* hydroxylated monoclinic ZrO2(-111) facet bearing 4.5 bridging OH groups per square nanometer, inhibitor layer of butanethiol (bound by BuSH + OH* → C4H9S* + H2O), 1.33 nm² supercell: r2SCAN+rVV10 (remark: this method missed its lab check on layers' densities and losses) reaction energy per added molecule (from 0 to 0.8 per nm²) -0.37 eV, reaction energy per added molecule (from 0.8 to 1.5 per nm²) -0.34 eV, reaction energy per added molecule (from 1.5 to 2.3 per nm²) -0.37 eV, reaction energy per added molecule (from 2.3 to 3 per nm²) 0.09 eV, reaction energy per added molecule (from 3 to 3.8 per nm²) 0.24 eV
* InGaZnO4 in P2/m, interstitial F, Ga and Zn ordered in rows, charge 0, spin 1/2, about Cs symmetry, nucleus: Ga with 4 O at 1.81 to 1.86 Å, 1.81 Å from the atom with the most spin: r2SCAN on HSE06 geometries (remark: the isotropic part lacks core polarization; in a test radical the isotropic part was over 25% off the all-electron value) isotropic ⁶⁹Ga hyperfine coupling a -71.2 MHz, axial ⁶⁹Ga hyperfine coupling b (A∥ = a + 2b) 1.30 MHz
* a-InGaZnO (In:Ga:Zn = 2:2:1), Zn atom (bonded to 3 O; to 4 O without the defect; 3.48 Å from the defect) at interstitial H (charge -1; as a hydroxyl; nearest metals In at 2.5 Å, Zn at 2.5 Å, In at 2.9 Å, Zn at 3.0 Å and In at 3.2 Å): LAK on r2SCAN geometries (remark: such values missed their lab check; a learned potential made the glass; metals trap two of the electrons, and in HSE06 such forms are almost never as stable as charge +1; includes a lasting rearrangement of the glass) quadrupole coupling C_Q of ⁶⁷Zn 24.5 MHz
* boron-doped GaN, hexagonal BN-like polymorph with planarity enforced, 8.33% cation-site doping, -2% biaxial strain relative to the wurtzite phase's (0001) plane, one Ga44B4N48 SQS cell: DFT (PBEsol) (remark: not checked against measurements) energy relative to the wurtzite film 530.8 meV per formula unit
* nitrided-SiO2/Si(110), Si dangling bond (backed by three Si, a centre of the Pb family) near the interface, z = 1.0 Å into Si, with z = 0 at interface 2: HSE06 hybrid DFT (remark: one site in one model; this method failed its lab check) vertical level above valence band of Si (charge +1 to 0) 0.33 eV, relaxation energy after the vertical transition (charge +1 to 0) 0.26 eV, vertical level above valence band of Si (charge 0 to +1) -0.09 eV, relaxation energy after the vertical transition (charge 0 to +1) 0.17 eV, mass-weighted displacement ΔQ between the charge states (+1/0) 2.3 amu^½ Å
* HfO2:Y,Nb (3.12 and 3.12 cat%, respectively) in the monoclinic P21/c phase, fully relaxed, single Hf30YNbO64 SQS: r2SCAN meta-GGA (remark: not checked against measurements) mean optical permittivity 4.59
* bare Cu(111) surface, reaction [C4H9S]* + MoCl5 → Cl* + [C4H9S]MoCl4 at a full inhibitor layer of butanethiol (bound by BuSH → C4H9S* + ½ H2; 6.1 per nm²), less one molecule per cell,, 1.48 nm² slab cell, gas phase at 10 Pa: transition-state theory on r2SCAN+rVV10 (remark: not checked against measurements; each molecule is taken to wait as the bound ion; from a constrained structure, not a true saddle; the adsorbed precursor is ionized, so this holds only at about one per cell; the top may be a constrained point on the way into the layer; with estimated vibrations) Arrhenius activation energy of the reaction from the adsorbed state (400 °C) 0.30 eV, log10 of the prefactor of the reaction from the adsorbed state in s⁻¹ (400 °C) 12.2, log10 of the rate constant of the reaction from the adsorbed state in s⁻¹ (400 °C) 9.9
* reaction CpH* → (Cp)* + H* on Ru/Si-terminated CsCl-type RuSi(110): RPBE//rev-vdW-DF2 (remark: not checked against measurements) reaction energy (each species adsorbed separately) 0.39 eV
* OH on S's site in free-standing monolayer 2H-MoS2: HSE06 hybrid DFT (remark: the spin is unsure; such sites, shapes and spins missed their lab check) net spin moment (charge -1) 2 μB
* pristine (110) facet of GaP, reaction AsH3(g) → AsH2* + H* (dissociative adsorption; AsH2 goes to the Ga atom and H to the P atom) at two bonded surface atoms (bare Ga and bare P), 1.25 nm² supercell: rev-vdW-DF2//r2SCAN+rVV10 (remark: not checked against measurements) adsorption energy before reaction (negative if bound) -0.59 eV, reaction energy (from the separated reactants to the product) -0.90 eV
* F⁻ formation from gaseous Si(SiH3)F3 by electron-induced ion-pair dissociation, leaving Si(SiH3)F2⁺: PBE0-D3(BJ)//ωB97X-D3(BJ) (remark: not checked against measurements) thermochemical threshold energy at 0 K 10.92 eV
* ScI + I channel of gas-phase ScI2 dissociation: r2SCAN-D4//ωB97X-D3(BJ) (remark: not checked against measurements; a ground state's spin is unsure) bond dissociation energy at 0 K 3.53 eV
* dissociation of gaseous PbBr into Pb and Br atoms: PBE0-D3(BJ)//ωB97X-D3(BJ) (remark: not checked against measurements; an atom's spin-orbit lowering may be too small) bond dissociation energy at 0 K 2.88 eV
* a-InGaZnO (In:Ga:Zn = 1:1:2), O atom (of a hydroxyl; neighbours Ga at 1.85 Å (which has 4 O), In at 2.36 Å (4 O), In at 2.44 Å (5 O); H at 0.984 Å; 0.98 Å from the defect) at interstitial H (charge -1; as a hydroxyl; nearest metals Ga at 2.4 Å, In at 2.7 Å, In at 2.8 Å, Zn at 3.0 Å and In at 3.0 Å): LAK on r2SCAN geometries (remark: such values missed their lab check; a learned potential made the glass; it may ionize in a larger cell; metals trap two of the electrons, and in HSE06 such forms are almost never as stable as charge +1; includes a lasting rearrangement of the glass) quadrupole coupling C_Q of ¹⁷O -5.78 MHz, field-gradient asymmetry η 0.46
* amorphous In-Ga-Zn oxide (In:Ga:Zn = 1:3:6), O atom (of a hydroxyl; neighbours Ga at 1.89 Å (which has 4 O), Zn at 2.00 Å (4 O); H at 0.969 Å; 0.97 Å from the defect) at interstitial H (charge +1; as a hydroxyl; nearest metals Ga at 2.4 Å, Zn at 2.4 Å, Ga at 2.6 Å, In at 2.9 Å and Ga at 3.1 Å), 1 eV broadening, energy scale calibrated to ZnO's measured peak: LAK with a full core hole on r2SCAN geometries (remark: such values missed their lab check; a learned potential made the glass) onset of the O K-edge absorption (where the cross-section reaches 0.25 Mb) 533.86 eV, centroid of the O K-edge absorption (over 528 to 548 eV) 539.41 eV, peak energy of the O K-edge absorption (1st of 2 peaks) 536.4 eV, peak energy of the O K-edge absorption (2nd of 2 peaks) 539.6 eV
* gas-phase reaction Rh(EtCp)(chd) → Rh(chd) + EtCp, chd: 1,3-cyclohexadiene: PBE0-D3(BJ) (remark: not checked against measurements; a structure keeps a stray imaginary mode) reaction enthalpy at 298 K 433.9 kJ/mol, reaction entropy at 298 K and 1 bar 223 J/(mol K)
* one Mo atom on free-standing monolayer 1H-WSe2 with one Se vacancy in the upper face, where it lands from above: r2SCAN+rVV10 Bader charge of Mo 0.44 e, Hirshfeld moment of Mo 1.84 μB, net spin moment 2 μB, shortest Mo-W distance 2.57 Å
* Ca single atom + V_S(top) in free-standing 1H-MoS2 monolayer: RPBE on r2SCAN+rVV10 geometries (remark: not checked against measurements; an electronic state is unsure) barrier to pass through the sheet from where it lands (from above) 7.22 eV, barrier to pass through the sheet from where it lands (from below) 6.01 eV
* individual Cu adatom on Rh(111) in the presence of 0.25 ML of coadsorbed N: RPBE (remark: not checked against measurements; the added element's arrangement is assumed) hopping diffusion barrier in the easiest direction 0.142 eV
* 180° wall between polar domains on the (31-40) plane of wurtzite MgTe, kinked IDB*, kink spacing 3½ cells, migrating by kink motion, +3% biaxial strain perpendicular to the polar axis: HSE06 on r2SCAN+rVV10 geometries (remark: not checked against measurements) wall energy 52.6 mJ/m², barrier for the whole wall to move one step 31.0 mJ/m²
* gaseous MoOBr4⁺, doublet, rearranged, cation of: tetrabromooxomolybdenum: ωB97X-D3(BJ) zero-point energy 0.208 eV, lowest harmonic wavenumber 31 cm-1, highest harmonic wavenumber 1163 cm-1
* HF on Si-terminated CoSi2(111): rev-vdW-DF2 F-H bond length within the adsorbate 0.95 Å
* a-InGaZnO (In:Ga:Zn = 5:1:6), O atom (of a hydroxyl; neighbours In at 2.16 Å (which has 6 O), Zn at 2.16 Å (5 O), Zn at 2.18 Å (5 O); H at 0.966 Å; 0.97 Å from the defect) at interstitial H (charge +1; as a hydroxyl; nearest metals Zn at 2.6 Å, Zn at 2.6 Å, In at 2.6 Å, Zn at 2.8 Å and Zn at 2.8 Å), smeared by 1 eV, energy axis anchored to the peak position measured for ZnO: r2SCAN with a full core hole (remark: not checked against measurements; a learned potential made the glass; includes a lasting rearrangement of the glass) peak cross-section of the O K-edge absorption (1st of 2 peaks) 1.09 Mb, peak cross-section of the O K-edge absorption (2nd of 2 peaks) 0.91 Mb
* the gas-phase dissociative ionization e⁻ + CrO2Br2 → CrO2Br + Br⁺ + 2 e⁻: B2GP-PLYP-D3(BJ)//ωB97X-D3(BJ) (remark: not checked against measurements; the double hybrid and the other functionals disagree; spin-contaminated) thermochemical threshold energy at 0 K 15.52 eV
* amorphous Ga-Zn oxide (Ga:Zn = 2:1), Ga atom (with a share of the trapped electrons; neighbours O at 1.81, 1.93 and 1.99 Å; nearest metal Ga at 2.59 Å; 1.4 Å from the defect) at an O vacancy (charge 0; the missing O was bonded to 2 Ga and 2 Zn; nearest metals Ga at 1.4 Å, Ga at 1.6 Å, Zn at 2.1 Å, Zn at 2.6 Å and Ga at 3.4 Å): r2SCAN meta-GGA (remark: a learned potential made the glass) gain of s electrons in the atom's sphere (relative to the same atom without the defect) 0.09
* free-standing (010) nanosheet of β-Ga2O3 (C2/m) containing 10 layers of cations, orientation given for a 12.2 × 3.0 × 5.8 Å bulk cell, each surface carrying 2 adsorbed H2O per 69 Å²: PBEsol on r2SCAN+rVV10 geometries (remark: not checked against measurements; sensitive to the arrangement of H) magnitude of the difference between its faces' vacuum levels 0.00 eV
* gas-phase dissociative ionization e⁻ + ZrCpCl2 → ZrCpCl⁺ + Cl + 2 e⁻: ωB97M-V//ωB97X-D3(BJ) (remark: not checked against measurements) thermochemical threshold energy at 0 K 11.38 eV
* otherwise H-passivated Ge(001)-2×1 surface, reaction Si2H6(g) → SiH3* + SiH3* (dissociative adsorption; SiH3 goes to the Ge atom and SiH3 to the Si atom) at the two atoms of one dimer (bare Ge and bare Si), 2.56 nm² surface cell: HSE06-D3(BJ)//r2SCAN+rVV10 with a ωB97M-V cluster correction (remark: not checked against measurements) adsorption energy before reaction (negative if bound) -0.65 eV, reaction energy (from the separated reactants to the product) -2.50 eV
* gas-phase dissociative ionization e⁻ + GaMe2(NSi2H6) → GaMe(NSi2H6)⁺ + CH3 + 2 e⁻: B2GP-PLYP-D3(BJ)//ωB97X-D3(BJ) (remark: not checked against measurements) thermochemical threshold energy at 0 K 9.38 eV
* bare Cu(111) surface relative to amorphous Al2O3 with 7.2 OH nm⁻², initial uptake of methoxo(methyl)bis(methylcyclopentadienyl)hafnium with no inhibitor, P_prec = 10 Pa: transition-state theory on rev-vdW-DF2//r2SCAN+rVV10 (no better than guessing on published processes) (remark: this method missed its lab check on sticking probabilities; first steps on ideal surfaces, not a film's selectivity; one patch of a glass that a learned potential made; the limits are for a further step that takes 1 s or no time; the slab has a lower form; this approach missed its lab check on selectivity; uptake on Cu(111) may be too high) lower limit of log10 of the uptake rate on Cu(111) over that on Al2O3 (150 °C) -8.4, lower limit of log10 of the uptake rate on Cu(111) over that on Al2O3 (250 °C) -6.4, lower limit of log10 of the uptake rate on Cu(111) over that on Al2O3 (350 °C) -5.1, upper limit of log10 of the uptake rate on Cu(111) over that on Al2O3 (150 °C) -0.2, upper limit of log10 of the uptake rate on Cu(111) over that on Al2O3 (250 °C) 0.3, upper limit of log10 of the uptake rate on Cu(111) over that on Al2O3 (350 °C) 0.5
* (-111)-oriented monoclinic HfO2 after surface hydroxylation (2.3 × 10¹⁴ terminal and 2.3 × 10¹⁴ bridging OH groups/cm²), surface O atom (bonded to 3 Hf; 1.2 Å below the surface's top heavy atom; one of 3 alike): r2SCAN+rVV10 shortest bond length O-Hf 2.08 Å, longest bond length O-Hf 2.23 Å
* gas-phase dissociative ionization e⁻ + SiCl2(NEt2) → SiCl(NEt2) + Cl⁺ + 2 e⁻: B2GP-PLYP-D3(BJ)//ωB97X-D3(BJ) (remark: not checked against measurements) thermochemical threshold energy at 0 K 15.57 eV